Simulation summary

According to HISS, Ni(Al) in α-Al2O3 (total magnetization (μB): 1 for q = 0, 2 for q = -1) (remark: this method missed its lab check) has an acceptor ionization energy (0/1-) of 2.44 eV and a (0/1-) acceptor level below the conduction band of 7.01 eV.
According to ωB97M-V/SMD//B3LYP-D4, the aqueous cleavage of the Si-O bond of Si-OH at a bridgehead of the cage Si(OSiH2O)3SiH (a cluster model of SiO2) by water (helped by H3PO4) (3 further explicit waters, etchant at 1 mol/L, associative path) (remark: this method missed its lab check) has a gas-phase electronic contribution to the activation free energy at 25 °C of -30.5 kJ mol⁻¹, an implicit solvation contribution to the free energy barrier at 25 °C of 44.7 kJ mol⁻¹, a ΔZPE term of the free-energy barrier ΔG‡ at 25 °C of 0.0 kJ mol⁻¹, a ΔH_therm contribution to ΔG‡(25 °C) of -4.1 kJ mol⁻¹ and a −TΔS‡ at 25 °C of 69.4 kJ mol⁻¹.
At the HSE06 level, Ta on Hf's site next to interstitial H in HfO2 (Pca21) (charge -1, spin 1/2, about C1 symmetry, nucleus: O with 2 Hf at 2.05 to 2.11 Å, 1 Ta at 2.06 Å and 1 H at 2.28 Å, 2.06 Å from the atom with the most spin) (remark: the electron may be partly the host's own) shows a ¹⁷O isotropic hyperfine coupling constant of -1.88 MHz, an A_dip(¹⁷O) (A∥ = A_iso + 2A_dip) of -6.13 MHz, a ¹⁷O nuclear quadrupole coupling e²Qq/h of 2.82 MHz, an asymmetry parameter η of 0.48, a site spin magnetisation (Voronoi-cell integration) of 0.053 electrons and a Np↑ − Np↓ in the atom's PAW sphere of 0.017 electrons.
At the HSE06 on r2SCAN geometries level, an O atom (bonded to 1 In and 2 Ga; 3.45 Å from the defect) at an O vacancy holding two H (charge 0; as two H on metals; the missing O was bonded to 2 In and 2 Ga; nearest metals Ga at 2.2 Å, Ga at 2.2 Å, In at 2.3 Å, In at 2.8 Å and In at 3.4 Å) in amorphous oxide of In and Ga in the atomic ratio 1:1 (remark: such values missed their lab check; a learned potential made the glass) shows a NQCC C_Q for ¹⁷O of 5.60 MHz.
According to LAK on r2SCAN geometries, an In atom (bonded to 5 O; to 6 O without the defect; 3.92 Å from the defect) at interstitial H (charge -1; as a hydroxyl; nearest metals In at 2.4 Å, In at 2.6 Å, In at 2.8 Å, In at 2.8 Å and In at 3.5 Å) in amorphous oxide of In and Ga in the atomic ratio 3:1 (remark: such values missed their lab check, which had only other elements; a learned potential made the glass; it may ionize in a larger cell; metals trap two of the electrons, and in HSE06 such forms are almost never as stable as charge +1; includes a lasting rearrangement of the glass) has a C_Q (e²qQ/h) of ¹¹⁵In of -262 MHz.
At the r2SCAN+rVV10 level, one H2 molecule in Zr2Al2O7 (amorphous) (at the transition state in the bottleneck of one simulation cell, centered 1.3 Å from the nearest atom of the unperturbed glass, shortest contact H···O 1.61 Å) (remark: a learned potential made the glass; bonds of the glass change; for the intact gas, which may also react with the glass; the gas reacts beyond the saddle) shows a highest harmonic vibrational wavenumber of the guest in the rigid glass of 3820 cm⁻¹, an ω_harm of the guest (2nd highest mode, fixed host) of 1280 cm⁻¹, a 3rd highest harmonic vibrational wavenumber of the guest in the rigid glass of 1080 cm⁻¹, a 4th highest harmonic frequency of the guest (host atoms fixed) of 870 cm⁻¹ and a 5th highest harmonic frequency of the guest (host atoms fixed) of 660 cm⁻¹.
According to r2SCAN, interstitial hydrogen in amorphous indium germanium oxide (In:Ge = 5:1) (charge -1, H coordinated by 2 In (1.81 Å, 2.09 Å), nearest-neighbour O of H at 2.42 Å) (remark: a learned potential made the glass; this method's wavenumbers just missed their lab check) has a frequency of the highest harmonic H mode of 1494 cm⁻¹ and a q_Bader(H) of -0.42 e.
At the r2SCAN+rVV10//rev-vdW-DF2 level, CH3CH2OH* → CH3CHOH* + H* on Ir(111) at a MeCp precoverage of 1.9 nm⁻² (A = 1.61 nm²) (remark: the same calculation in rev-vdW-DF2 missed its lab check on clean surfaces' barriers; any barrier to entering the layer is left out) shows a transition-state energy referenced to the vapour-phase reactant of -0.15 eV.
According to PBE0-D3(BJ)/SMD//B3LYP-D4, the cleavage of the Sn–O bond of the tin silicate cluster model SnF3-OSi(OH)3 by OH⁻ in water (3 more waters included explicitly, 1 mol dm⁻³ etchant, proceeds by hydrolysis) (remark: this method missed its lab check; includes the metal's uptake of water; the metal may hold too few waters; forms with a further bridge, which can be much lower, were left out) has a ΔGRC relative to isolated reactants (T = 25 °C) of -192.8 kJ mol⁻¹, a Gibbs free energy of activation for Sn–O bond cleavage at 25 °C relative to the separated reactants of -146.0 kJ mol⁻¹ and a ΔGPC relative to isolated reactants (T = 25 °C) of -181.5 kJ mol⁻¹.
At the DD-PBE0 on HSE06 geometries level, the Va(Ge)-H(i) associate in Ge-I (lattice parameters fixed at measured values, defect charge 0, total spin 1/2, approximate point group Cs) (remark: probably depends on the cell's size; sensitive to the k-mesh) shows a total spin population on the Ge atoms of 0.97 electrons and a total spin population on the H atoms of 0.03 electrons.
At the r2SCAN+rVV10 level, the reaction Si-O + H2O → Si-OH + H-O of one molecule with one Si-O bond in TiSi2O6 (amorphous) (one scissile bond (1.61 Å, chosen for a low TS), attacked Si center bound to 4 O, leaving-group O to 1 Si and 2 Ti at 111° and 138° to the scissile bond) (remark: not checked against measurements; a learned potential made the glass; other bonds change too; the search is unsure in glasses with a metal; counted from a lower form of the glass) shows a pre-reactive complex energy relative to the separated reactants (free molecule and empty glass) of -1.14 eV.
According to DD-r2SCAN + one-dimensional multiphonon theory with HSE06 coupling, H(i) in rutile O2Ti (total magnetization (μB): 0 for q = +1, 1 for q = 0) (remark: depends on the cell's size; from an extrapolated curve; other routes probably dominate; such values missed their lab check badly, and real capture can be far faster) has a direct MPE electron capture cross section at 300 K (initial charge +1) of 8.1e-17 cm².
At the r2SCAN molecular dynamics level, one impact of a neutral 50 eV Ar atom on α-quartz SiO2(0001) with 9.7 geminal silanols per nm², after 9.7 exchanges per nm² of OH for F (incident along the normal, aimed at a point 0.1 Å from the highest Si atom, on a line that passes 0.91 Å from F 1.3 Å above the top and 0.10 Å from Si at the top, slab at 0 K, depths below the host's highest atom, negative above it) (remark: one trajectory, not a mean) shows an instantaneous slab kinetic energy (t = 25.9 fs) of 24.22 eV, an instantaneous slab kinetic energy (t = 38 fs) of 25.67 eV, an instantaneous slab kinetic energy (t = 66.5 fs) of 16.39 eV, an instantaneous slab kinetic energy (t = 137.9 fs) of 17.19 eV, an instantaneous slab kinetic energy (t = 200.6 fs) of 14.95 eV and an instantaneous slab kinetic energy (t = 264.7 fs) of 13.57 eV.
According to PBEsol, Mg-W co-doped m-HfO2 (P21/c), 3.12 cat% Mg and 3.12 cat% W (cell and ions relaxed to zero stress, single Hf30MgWO64 SQS cell) has a mean strain-clamped static permittivity, electronic plus ionic of 18.8, a lowest principal static κ at fixed strain of 15.4, a middle principal static relative permittivity at fixed strain of 19.5 and a highest principal component of the static clamped-strain permittivity of 21.6.
According to r2SCAN+rVV10, a surface O atom (bonded to H and 3 Cu; 0.1 Å below the adsorbate-free surface's top heavy atom) beside reacted HF (split into F (on Cu) and H (on O)) on bare (111) face of Cu2O (surface coverage 0.81 nm⁻²) (remark: another termination may be more stable; the surface is metastable, as it has a lower form; includes a rearrangement of the slab; other products may be lower) has a d_O-H of 0.97 Å, a shortest O–Cu bond of 1.85 Å and a longest O–Cu bond length of 1.93 Å.
At the r2SCAN+rVV10 + harmonic transition-state theory on rescaled r2SCAN geometries and vibrations level, P migration by the interstitial mechanism in TaN (P-6m2) (at rest P takes a site of N and pushes that atom out, in the fastest direction, within the (001) plane, under 1 bar of P2, as if the solution stayed dilute and no compound formed) (remark: not checked against measurements; the small cell strains the interstitial, raising its energy; the small cell strains the saddle, raising its energy; a lower path may have been missed) shows a log₁₀ of the permeability Φ (atoms m⁻¹ s⁻¹) at 100 °C of -118.9, a log₁₀ of the permeability Φ (atoms m⁻¹ s⁻¹) at 400 °C of -57.9 and a log₁₀ of the permeability Φ (atoms m⁻¹ s⁻¹) at 800 °C of -29.7.